WC predicts that tetragonal HfZrCo6B (space group P4mm) has a density of states within about 0.2 eV of the Fermi level of 0.768 states/eV per atom, a spin polarisation near the Fermi level of -57.76 % and a largest spin moment on one atom of 0.648 μB.

DFT (PBE) predicts that trigonal Co2PdSi6 (space group P-3m1) has a density of states within about 0.2 eV of the Fermi level of 0.256 states/eV per atom.